With ωB97M-V/SMD//B3LYP-D4, we obtain for the aqueous oxidation of the Si-Si bond of Si(OH)3-SiH2BH3⁻ (a cluster model of boron-doped silicon) by HO2⁻ (3 further explicit waters, etchant at 1 mol/L, multistep oxidation) (remark: this method missed its lab check; the change with temperature is unreliable; continuum solvation is poor at so high a charge) a Δ‡G at 80 °C (greatest increase from the reactants or any preceding local minimum) of 63.8 kJ/mol and a common logarithm of the transition-state theory (TST) rate per bond per second in 1 molar etchant at 80 °C of 3.4. Calculations on an O atom (neighbours Ga at 1.83 Å (which has 4 O), Ga at 1.84 Å (4 O), Zn at 1.99 Å (4 O)) in amorphous In-Ga-Zn oxide (In:Ga:Zn = 1:3:6) (defect-free, quenched sample 7, 1 eV broadening, energy scale calibrated to ZnO's measured peak) with LAK with a full core hole on r²SCAN geometries (remark: such values missed their lab check; a learned potential made the glass) yield an oxygen K-edge photoabsorption onset (defined by σ reaching 0.25 Mb) of 532.54 eV, an O K-edge XAS centroid (528–548 eV) of 538.84 eV, an O K-edge XAS peak position (1st of 2 peaks) of 535.1 eV and an energy of the 2nd of 2 peaks in the O K-edge XANES of 538.4 eV. With LAK on r²SCAN geometries, we obtain for a Zn atom (bonded to 4 O; 3.81 Å from the defect) at an O vacancy holding two H (charge 0; as two H on metals; the missing O was bonded to 4 In; nearest metals In at 2.2 Å, In at 2.3 Å, In at 2.4 Å, In at 2.8 Å and Zn at 3.0 Å) in amorphous mixed oxide of indium, gallium and zinc in the atomic proportions 2:1:3 (remark: such values missed their lab check; a learned potential made the glass) an electric quadrupole interaction constant C_Q(⁶⁷Zn) of 27.7 MHz. With rev-vdW-DF2, we obtain for the band of the bend of BH bonded to B and Si (mixed with the torsion of BH2 bonded to B; wag of BH2 bonded to B; the lower in wavenumber of 2 such; one mode per cell) at the reacting site after the step Si-H* + B2H6 → Si-B2H5* + H2 on H/Si(100)-(2×1) at 1 ML coverage (one H on each dimerized Si) (1.2 nm² supercell) (remark: the product may have lower forms) a harmonic vibrational frequency of 829 cm⁻¹. With DD-PBE0 on HSE06 geometries, we obtain for O_i-Ti_Ga in β-gallium sesquioxide (#12) (charge 0, spin 1/2, on the Ga site with 6 O at a mean 2.00 Å, about C1 symmetry, nucleus: Ga with 5 O at 1.85 to 2.01 Å, 2.01 Å from the atom with the most spin) (remark: this charge is never the stable one) a ⁶⁹Ga quadrupolar coupling constant CQ of 21.6 MHz and a Voronoi spin population of the atom of -0.010 electrons. Calculations on Al(EtCp) adsorbed on Al-terminated NiAl(100) with detailed balance with unit sticking on r²SCAN+rVV10//rev-vdW-DF2 (remark: the same calculation in rev-vdW-DF2 missed its lab check on binding energies; an adsorbate's ring lies on the surface, and has nearly left its metal) yield a log10 of the rate constant for desorption in s⁻¹ at 200 °C of -10.9, a log10 of the rate constant for desorption in s⁻¹ at 300 °C of -5.6 and a log10 of the rate constant for desorption in s⁻¹ at 400 °C of -1.9. Calculations on MgZnO2(Pmc21):Ce_Mg 12.5%, 2.6×10²¹ cm⁻³ (ordered alloy, neutral dopants in a periodic supercell, undoped r2SCAN lattice parameters, without SOC) with TASK on r²SCAN geometries (remark: the same calculation in HSE06 missed its lab check) yield a computed band-gap change ΔEg for jellium electron doping of the pure host to the same carrier concentration of -0.184 eV, an optical band gap widening (undoped host, same electron concentration, jellium background) of 1.350 eV, an electron effective mass from the plasma frequency (undoped host in jellium, same n) of 0.593 m_0 and an intraband plasma frequency of the pure host at equal electron doping with a homogeneous neutralizing background of 2.48 eV. Calculations on CH3CH(CH2)OH(ads) → CH3C(CH2)OH(ads) + H(ads) on the Pt(111) surface with r²SCAN+rVV10//rev-vdW-DF2 (remark: not checked against measurements) yield an energy of reaction with all species adsorbed separately of -0.45 eV. Calculations on the dissociation step *CH2OH → *CH2 + *OH on the (110) facet of RuAl terminated by both Al and Ru with RPBE//rev-vdW-DF2 (remark: not checked against measurements) yield an energy of reaction with all species adsorbed separately of -0.95 eV. Calculations on the perovskite polymorph of LaLuO3 (biaxially strained (111) film, ε = +2%, space group P21/c, pseudo-cubic frame with a ≤ b ≤ c) with r²SCAN+rVV10 (remark: this method missed its lab check; r2SCAN+rVV10 missed a lab check of how strain shifts anatase's soft mode) yield a frequency of the a-polarised soft phonon of 130 cm⁻¹, a wavenumber of the soft transverse optical phonon polarised along b of 130 cm⁻¹, a c-axis soft-mode frequency of 89 cm⁻¹, a soft-mode fraction of the ionic dielectric constant along a of 0.17, a fractional soft-mode contribution to ε_ion along b of 0.17 and a Δε_soft/ε_ion along c of 0.35. Calculations on Ta(CH3OH)(CH3O)3(NH2) adsorbed on N-terminated ε-TaN(10-11) with rev-vdW-DF2 yield a shortest Ta–N bond length between adsorbate and surface of 2.19 Å, a shortest Ta(adsorbate)–Ta(surface) bond length of 2.91 Å, a shortest O–Ta bond length between adsorbate and surface of 2.07 Å, a shortest N–Ta bond length between adsorbate and surface of 2.17 Å, a longest Ta–O bond in the adsorbed species of 2.21 Å and a longest C–O bond in the adsorbed species of 1.45 Å. With hybrid DFT (HSE06), we obtain for an O atom (bonded to 4 Hf at 2.08 to 2.20 Å; 2.7 Å from the defect's centre; 5.2 Å into the monoclinic HfO2 from the interface) at an O vacancy (charge -2; 5.9 Å into the monoclinic HfO2 from the interface) in a stack of m-HfO2(001) on a-SiO2 (remark: one small model of the interface) an IAO partial charge on O in the ground state of -0.71 e. With DFT (LDA), we obtain for rutile TiO2 with 2 Ti replaced by Ga and 1 oxygen vacancy in a supercell of 8 formula units (lowest-energy configuration found, (110) film coherently strained to RuO2, space group P1) (remark: not checked against measurements; for one orientation of the dopants; the film keeps a shear from its dopants' order) an in-plane strain εa imposed through the basal lattice constant (tensile > 0) of -2.62 % and an in-plane strain εc imposed through lattice constant c (tensile > 0) of 4.46 %. With DFT (r2SCAN), we obtain for an O vacancy with 2 N in place of 2 O beside it near the interface of Al2O3 on Al0.25Ga0.75N(0001) (0.8 Å into the amorphous Al2O3 from interface 1, the Ga face, (0001), of Al0.25Ga0.75N against Al2O3) (remark: one site in one model; a nearby site is lower; a lower state of another sort isn't counted; a lower structure may be missing; not checked against measurements) a passivation ΔE referenced to molecular N2 and O2, midgap Fermi level of Al0.25Ga0.75N, negative if exothermic of 7.00 eV. With ωB97X-D3(BJ), we obtain for the reactant-side complex (gas-phase protolysis, WCl5 + CH3CH2OH → W(CH3CH2O)Cl4 + HCl) (doublet state) a scissile W–Cl bond distance of 2.33 Å, a Mayer bond order of the W–Cl bond broken in the reaction of 1.01, a scissile H–O bond distance of 0.97 Å, a Mayer bond order of the H–O bond broken in the reaction of 0.92, a W–O distance (bond formed in the reaction) of 2.20 Å and a Mayer bond order of the new W–O bond made by the reaction of 0.40. Calculations on gaseous ZrCl2(OEt) (name: dichloro(ethoxo)zirconium) with binary-encounter-Bethe (BEB) theory on G0W0 levels//ωB97X-D3(BJ) (remark: not checked against measurements) yield an electron-impact TICS at 8 eV of 0.0894 Å², an electron-impact TICS at 10 eV of 0.380 Å², an electron-impact TICS at 12 eV of 0.787 Å², an electron-impact TICS at 15 eV of 3.23 Å², an electron-impact TICS at 20 eV of 7.61 Å² and an electron-impact TICS at 30 eV of 13.5 Å².